Simulation summary

* ZnTe–MgTe alloy (3% MgTe) doped with Ag to 10^18.3 cm⁻³, grown at 800 °C, anion share 0.55 and a hydrogen partial pressure of 10^0 bar, with a post-growth anneal at 450 °C: VASP (PBEsol) log₁₀ of the solubility C_sol in cm⁻³ 19.83, supersaturation Δμ -0.535 eV
* GaAs with C doping at a level of 10^15.4 cm⁻³ (growth conditions: 480 °C, anion share 0.8): our DFT code (r²SCAN) (remark: an upper limit) log₁₀ of the solubility C_sol in cm⁻³ 10.00